Relaxed structures from a DFT study of interstitial O near the interface of SiO2 on Si(111)

They can include metastable forms and reference structures, such as a clean host or a free molecule. Learned potentials proposed many of the starting structures, and made any amorphous part.

A periodic cell (H12O171Si364, charge -1, net moment 1 μB), relaxed in HSE06:
547
Lattice="11.5491 13.3358 0 -11.5491 13.3358 0 -0.2515 0.7446 30.4363" pbc="T T T"
Si 8.868 10.531 0.306
Si 5.989 10.498 0.397
Si -2.004 3.649 0.544
Si -1.991 16.92 0.573
Si -0.136 0.282 0.693
Si 1.961 3.471 0.746
Si 0.056 6.924 0.739
Si -5.96 10.339 0.706
Si -1.939 10.26 0.688
Si 1.948 10.256 0.742
Si -3.939 13.534 0.666
Si -0.083 13.597 0.706
Si 7.605 13.699 0.707
Si 0.006 20.269 0.738
Si 3.793 7.001 0.753
Si -7.791 13.717 0.798
Si 3.792 13.744 0.792
Si 1.952 16.8 0.763
Si -5.882 16.914 0.847
Si 3.734 20.289 0.75
Si 1.771 23.608 0.752
Si -3.936 6.87 0.864
Si 5.662 16.984 0.855
Si -3.913 20.119 0.91
Si -0.093 2.517 1.428
Si -3.955 9.182 1.361
Si 3.966 9.25 1.448
Si -9.726 12.518 1.443
Si 1.879 12.505 1.436
Si 9.493 12.503 1.449
Si -3.9 15.789 1.413
Si 1.934 5.748 1.478
Si -1.92 5.831 1.465
Si -7.837 9.172 1.525
Si -0.004 9.16 1.489
Si -5.883 12.527 1.515
Si -1.998 12.472 1.48
Si 5.701 12.557 1.476
Si -0.076 15.817 1.455
Si 7.649 15.91 1.455
Si -1.91 19.094 1.496
Si 1.877 19.071 1.486
Si -0.129 22.473 1.534
Si 7.599 9.019 1.567
Si -5.897 19.129 1.598
Si 5.647 19.193 1.604
Si -7.741 15.826 1.765
Si 3.822 15.853 1.766
Si -0.081 2.493 3.809
Si -1.958 5.803 3.827
Si 1.882 5.778 3.841
Si -0.051 9.138 3.837
Si 3.813 9.147 3.798
Si -3.926 9.159 3.76
Si -9.713 12.494 3.817
Si -1.993 12.474 3.835
Si 1.867 12.49 3.809
Si 5.697 12.485 3.831
Si 9.539 12.455 3.805
Si -3.898 15.798 3.8
Si -0.068 15.817 3.831
Si 7.649 15.829 3.823
Si 7.643 9.108 3.895
Si -7.781 9.151 3.87
Si -5.86 12.494 3.867
Si -5.857 19.146 3.928
Si -1.952 19.12 3.855
Si 1.87 19.111 3.852
Si 5.684 19.164 3.93
Si -0.073 22.462 3.862
Si -7.761 15.817 4.053
Si 3.798 15.821 4.053
Si -3.9 4.714 4.617
Si -0.052 4.697 4.636
Si -1.998 8.042 4.587
Si 1.889 8.024 4.59
Si -5.835 8.066 4.638
Si -7.793 11.383 4.635
Si -3.923 11.363 4.605
Si -0.056 11.369 4.604
Si 3.78 11.362 4.619
Si 7.62 11.354 4.613
Si -1.986 14.696 4.619
Si 9.559 14.687 4.598
Si -3.901 18.022 4.611
Si 1.855 21.345 4.63
Si -0.079 24.698 4.609
Si 3.78 4.715 4.731
Si 5.701 8.039 4.673
Si -9.73 14.696 4.66
Si -5.805 14.698 4.679
Si 1.837 14.687 4.664
Si 5.751 14.688 4.668
Si -0.049 18.018 4.66
Si 3.779 18.056 4.732
Si -1.977 21.343 4.664
Si 1.866 8.026 6.949
Si -3.904 4.716 6.971
Si -0.061 4.703 6.986
Si -1.997 8.038 6.96
Si 5.707 8.038 7.016
Si -5.833 8.057 6.993
Si -7.782 11.376 6.995
Si -3.916 11.36 6.967
Si -0.067 11.369 6.963
Si 3.779 11.371 6.981
Si 7.633 11.361 6.972
Si -9.72 14.693 7.016
Si -5.821 14.694 7.021
Si -1.991 14.699 6.979
Si 1.842 14.689 7.019
Si 5.732 14.693 7.012
Si 9.556 14.698 6.963
Si -3.904 18.034 6.969
Si -0.055 18.029 7.007
Si -1.983 21.353 7.016
Si 1.862 21.355 6.982
Si -0.079 24.704 6.967
Si 3.781 4.709 7.056
Si 3.783 18.049 7.056
Si -1.99 3.589 7.745
Si -0.061 6.934 7.747
Si 1.849 10.245 7.743
Si -0.092 0.242 7.789
Si 1.849 3.586 7.789
Si -3.915 6.935 7.775
Si 3.778 6.935 7.793
Si -5.845 10.275 7.774
Si -1.987 10.259 7.76
Si 5.707 10.267 7.776
Si -7.771 13.599 7.785
Si -3.902 13.574 7.775
Si -0.084 13.576 7.788
Si 3.788 13.59 7.784
Si 7.648 13.574 7.775
Si -5.821 16.927 7.768
Si -1.989 16.923 7.761
Si 1.858 16.916 7.796
Si 5.732 16.928 7.761
Si -3.919 20.252 7.788
Si -0.052 20.253 7.789
Si 3.793 20.276 7.787
Si -1.992 23.589 7.771
Si 1.838 23.582 7.752
Si -1.993 3.596 10.094
Si 1.851 3.591 10.134
Si -3.92 6.934 10.138
Si -0.056 6.933 10.108
Si 3.78 6.926 10.133
Si 1.836 10.239 10.098
Si -5.843 10.271 10.13
Si -1.989 10.263 10.126
Si 5.708 10.267 10.131
Si -3.914 13.575 10.124
Si -0.092 13.577 10.144
Si 3.783 13.595 10.149
Si 7.635 13.576 10.123
Si 11.452 13.578 10.144
Si -5.815 16.928 10.11
Si -1.992 16.932 10.108
Si 1.858 16.923 10.14
Si 5.736 16.928 10.104
Si -3.923 20.26 10.148
Si -0.049 20.26 10.14
Si 3.789 20.265 10.129
Si -1.991 23.597 10.135
Si 1.832 23.576 10.105
Si -7.772 13.599 10.15
Si -0.086 2.479 10.886
Si -1.978 5.824 10.876
Si 1.863 5.814 10.917
Si -0.081 9.139 10.938
Si -7.779 9.156 10.879
Si -3.911 9.165 10.915
Si 3.771 9.154 10.88
Si -9.709 12.457 10.883
Si -5.84 12.485 10.933
Si 1.844 12.454 10.882
Si 5.712 12.482 10.935
Si -7.747 15.849 10.89
Si -3.898 15.798 10.888
Si -0.082 15.813 10.889
Si 3.809 15.844 10.89
Si 7.652 15.799 10.884
Si -5.854 19.137 10.918
Si 1.876 19.145 10.924
Si 5.701 19.139 10.912
Si -1.98 19.158 10.894
Si -3.912 22.494 10.919
Si -0.083 22.473 10.949
Si -2.016 12.473 10.959
Si 9.531 12.473 10.962
Si -0.082 2.484 13.226
Si -1.964 5.828 13.222
Si 3.762 9.152 13.217
Si -9.72 12.443 13.226
Si 1.831 12.441 13.225
Si -3.886 15.795 13.234
Si -0.079 15.819 13.228
Si 7.664 15.796 13.23
Si -7.733 15.878 13.235
Si 3.821 15.875 13.235
Si -1.967 19.166 13.238
Si 3.762 22.489 13.216
Si 1.875 5.815 13.276
Si -0.097 9.13 13.316
Si -3.91 9.168 13.274
Si -5.846 12.488 13.297
Si -2.045 12.483 13.331
Si 5.705 12.486 13.299
Si 9.502 12.485 13.333
Si -5.862 19.128 13.275
Si 1.882 19.147 13.28
Si 5.69 19.129 13.269
Si -3.91 22.5 13.279
Si -0.1 22.466 13.324
Si -9.662 14.706 13.836
Si 1.89 14.704 13.837
Si -3.882 4.694 13.927
Si -5.853 8.043 13.942
Si 5.695 8.042 13.948
Si -3.885 18.029 13.937
Si -0.053 4.7 14.021
Si -7.783 11.358 14.02
Si 3.768 11.356 14.023
Si -5.832 14.74 14.021
Si 5.721 14.738 14.023
Si -0.052 18.036 14.021
Si -2.035 8.009 14.117
Si 1.868 8.035 14.052
Si -0.117 11.369 14.064
Si -1.973 14.721 14.11
Si 9.575 14.721 14.112
Si -2.036 21.348 14.137
Si 1.868 21.369 14.051
Si -0.119 24.707 14.064
Si -3.961 11.357 14.181
Si 7.589 11.353 14.182
Si -7.781 18.063 14.186
Si 3.775 18.061 14.186
Si -9.623 14.684 16.117
Si 1.928 14.682 16.119
Si -3.862 17.996 16.249
Si 7.687 17.995 16.238
Si -5.86 8.043 16.256
Si 5.689 8.043 16.263
Si -0.022 4.712 16.367
Si 1.878 8.04 16.406
Si -7.818 11.346 16.364
Si 3.732 11.344 16.368
Si -0.181 11.363 16.42
Si 5.716 14.75 16.365
Si -5.837 14.753 16.363
Si -0.025 18.05 16.365
Si 1.876 21.374 16.402
Si -0.182 24.702 16.418
Si -2.075 7.944 16.508
Si -1.945 14.746 16.5
Si 9.604 14.746 16.502
Si -2.076 21.287 16.534
Si -4.011 11.338 16.598
Si 7.54 11.334 16.598
Si -7.782 18.075 16.631
Si 3.769 18.071 16.63
Si -7.752 13.586 17.022
Si 3.8 13.585 17.023
Si -4.1 6.792 17.144
Si 1.76 10.278 17.098
Si -11.48 13.625 17.056
Si 0.069 13.624 17.055
Si 1.809 16.79 17.145
Si 1.759 23.613 17.087
Si 1.815 3.451 17.151
Si -1.937 3.682 17.226
Si -0.042 6.929 17.161
Si 7.612 13.643 17.166
Si -3.939 13.651 17.164
Si -5.754 16.983 17.159
Si -1.935 17.017 17.232
Si 5.799 16.982 17.155
Si -4.102 20.127 17.158
Si -0.04 20.263 17.17
Si 3.852 7.059 17.312
Si -5.997 10.159 17.265
Si -2.071 10.161 17.285
Si 5.554 10.158 17.27
Si 3.851 20.393 17.302
Si -2.067 23.51 17.307
H -7.808 13.621 18.501
H 3.748 13.617 18.502
O -11.001 13.792 18.634
O 0.546 13.796 18.634
O 1.528 2.989 18.727
O -4.632 6.473 18.697
O 1.639 10.317 18.729
O 1.499 16.34 18.719
O -4.643 19.806 18.708
O 1.633 23.648 18.717
O -4.118 13.884 18.787
O 7.434 13.855 18.79
O -5.419 17.221 18.767
O 6.142 17.223 18.76
O -1.827 3.92 18.862
O 4.14 7.457 18.913
O -6.311 9.859 18.877
O -2.03 9.928 18.929
O 5.246 9.859 18.884
O -1.823 17.249 18.87
O 4.135 20.791 18.903
O -2.015 23.323 18.955
Si 0.168 6.827 19.49
Si -10.348 14.963 19.543
Si 1.195 14.974 19.537
Si 0.168 20.162 19.501
Si 6.564 18.52 19.643
Si -4.991 18.515 19.653
Si -7.018 8.741 19.846
H 1.209 5.843 19.864
Si 4.543 8.742 19.857
H 1.215 19.188 19.884
O -1.292 6.28 20.031
O -3.575 11.681 20.043
O -1.29 19.607 20.04
O 0.611 8.285 20.101
O 7.962 11.688 20.13
Si -3.525 13.285 20.147
O 0.597 21.628 20.104
Si 1.604 22.907 20.141
Si -2.026 4.832 20.197
Si 1.614 9.567 20.15
Si 8.028 13.295 20.166
O 2.557 14.462 20.236
Si -2.027 18.16 20.205
Si -2.667 10.382 20.341
O 9.546 13.788 20.343
O -9.007 14.423 20.263
O -2.017 13.797 20.353
Si -2.654 23.731 20.382
O -3.617 4.921 20.457
O 3.144 9.207 20.517
O -3.619 18.25 20.458
O 3.132 22.541 20.507
O 0.134 1.897 20.717
O 0.135 15.226 20.722
O -6.233 18.716 20.684
O 5.315 18.728 20.664
O -3.586 9.26 21.039
O -3.556 22.571 21.043
O -6.033 8.516 21.132
O 5.534 8.517 21.141
O 1.106 10.639 21.235
O 1.108 23.994 21.214
O -1.508 10.726 21.383
O -4.367 13.771 21.398
O 7.206 13.867 21.395
Si -0.911 14.225 21.44
Si 10.64 14.23 21.437
O -1.5 24.06 21.438
O -1.403 4.159 21.504
O 4.768 14.756 21.546
O -1.417 17.488 21.519
O -6.789 14.712 21.55
Si -8.385 14.788 21.7
Si 3.17 14.825 21.677
O -0.168 12.888 21.945
Si -4.852 9.183 22.044
Si -0.144 11.277 22.011
Si -0.121 24.626 22.026
O -0.16 26.237 21.953
Si 6.728 9.164 22.053
O -8.836 16.283 22.133
O 2.715 16.318 22.117
Si -6.36 18.846 22.294
Si 5.191 18.864 22.273
Si -5.518 14.212 22.395
Si 6.032 14.241 22.395
O 1.387 6.811 22.587
O -5.255 10.647 22.603
O 6.37 10.637 22.612
O -1.526 15.115 22.65
O 10.013 15.124 22.639
O 1.384 20.176 22.611
O -4.919 6.127 22.668
O -4.915 19.424 22.696
O 3.939 6.439 22.771
O -8.91 13.766 22.847
O 2.624 13.792 22.804
O 3.936 19.784 22.757
Si -1.12 3.352 22.857
Si -1.118 16.681 22.87
H 0.606 7.219 22.96
H 0.622 20.608 22.997
O -6.436 17.439 23.085
O 5.137 17.457 23.061
O 0.419 3.429 23.241
O 0.423 16.774 23.24
O -5.96 12.998 23.331
O 5.586 12.981 23.262
O -4.93 15.359 23.348
O -4.451 8.431 23.439
O 6.589 15.354 23.407
O -4.432 21.732 23.444
Si 1.981 3.379 23.519
O -0.077 10.796 23.537
Si 1.987 16.73 23.511
O 0.018 24.158 23.549
Si 2.546 6.333 23.615
Si 2.554 19.683 23.618
Si -5.514 11.572 23.899
Si 6.051 11.581 23.88
Si -4.524 6.919 24.002
Si -4.52 20.227 24.025
O -1.867 4.037 24.095
O 2.445 4.796 24.064
Si -5.551 16.603 24.143
O -1.861 17.349 24.121
O 2.446 18.146 24.064
Si 5.995 16.639 24.155
Si -9.29 14.031 24.408
Si 2.257 14.039 24.37
O -3.121 6.357 24.604
O 0.738 13.608 24.65
O 2.348 15.626 24.632
O -3.122 19.657 24.64
O 4.798 11.033 24.725
O -10.804 13.58 24.678
O -9.218 15.621 24.652
O 2.267 10.877 24.798
O -6.74 11.053 24.804
O -4.327 17.393 24.805
O 7.229 17.426 24.808
Si 0.696 10.562 24.924
O -4.219 11.736 24.87
O 7.302 11.804 24.892
H -1.692 13.092 24.904
H 9.847 13.095 24.881
O 2.346 7.127 25.017
O 2.384 20.475 25.028
Si 0.711 23.902 24.973
O 2.289 24.212 24.976
Si -2.895 4.796 25.05
Si -2.906 18.091 25.072
O -5.736 19.973 25.08
O 5.809 19.987 25.058
O 0.58 9.011 25.299
O 3.296 13.224 25.291
O 0.59 22.336 25.289
O -8.249 13.245 25.355
O -6.512 16.142 25.354
O 5.005 16.245 25.363
Si 3.507 11.629 25.487
Si -8.009 11.663 25.595
Si -0.426 13.057 25.633
Si -0.452 26.389 25.635
O 0.033 11.542 26.022
O -0.019 24.868 26.041
Si 1.445 7.913 26.104
Si 1.471 21.258 26.107
Si -4.011 11.967 26.463
Si 7.473 11.993 26.502
O -2.399 4.728 26.586
O -2.452 17.97 26.617
Si 5.739 19.634 26.643
Si -5.825 19.578 26.657
O -2.61 11.293 26.912
O 8.88 11.316 26.936
O -4.031 13.531 26.851
O 7.475 13.544 26.931
O 10.959 13.962 26.949
Si -6.472 16.552 26.919
Si 5.067 16.63 26.932
O 0.301 7.118 26.955
O -0.553 13.947 26.96
O -5.777 18.008 27.011
O 5.794 18.075 27.037
O 0.353 20.441 26.972
O 3.648 11.367 27.069
O -4.502 7.05 27.171
O 2.44 8.537 27.211
O 6.247 11.275 27.221
O -7.785 11.46 27.186
O -4.51 20.279 27.224
O 2.461 21.925 27.202
O 4.348 6.761 27.281
O -5.189 11.251 27.271
O 4.368 20.163 27.274
O 8.441 15.827 27.607
O -7.927 16.616 27.585
O 3.614 16.705 27.605
O -5.643 15.437 27.726
O 5.877 15.492 27.715
O -0.941 22.668 27.676
O -0.632 3.148 27.795
Si -2.135 3.737 27.847
O -0.927 9.368 27.799
O -3.077 15.743 27.801
O -0.62 16.466 27.798
O 4.873 9.206 27.941
Si 4.9 10.82 27.946
O -9.999 15.109 27.943
O 1.579 15.127 27.937
Si -2.129 17.029 27.898
Si -0.047 1.659 28.047
Si 3.756 8.057 28.024
O -6.675 9.243 28.047
Si -6.536 10.845 28.018
Si -4.25 14.676 27.969
Si 7.292 14.773 27.958
Si 3.752 21.429 28.039
Si -0.649 7.785 28.094
Si -2.236 10.274 28.108
Si -0.015 14.986 28.055
O -2.074 20.356 28.125
Si -0.647 21.113 28.068
Si -2.238 23.569 28.053
O -2.089 7.058 28.152
O -3.485 22.54 28.18
Si -3.586 7.64 28.325
O -3.481 9.248 28.278
Si -3.572 20.94 28.319
Si -8.867 15.962 28.711
Si 2.69 16 28.715
O -2.361 4.395 29.317
O -2.318 17.732 29.347
O -0.485 1.084 29.487
O 0.031 7.623 29.539
O 3.42 7.688 29.543
O -2.066 11.102 29.477
O 4.77 11.316 29.461
O -6.475 11.364 29.534
O -4.231 14.072 29.462
O -0.443 14.412 29.499
O 7.4 14.38 29.501
O -0.005 21.016 29.54
O 3.38 21.022 29.542
O -1.93 24.269 29.477
O 2.003 3.819 29.591
O -8.051 14.902 29.635
O 3.52 14.95 29.633
O 1.978 17.168 29.603
O -4.298 7.239 29.698
H 1.634 10.988 29.688
O -4.244 20.6 29.726
H 1.55 24.306 29.698
H -6.286 17.672 29.802
H 5.274 17.732 29.809
O 7.185 11.622 29.978
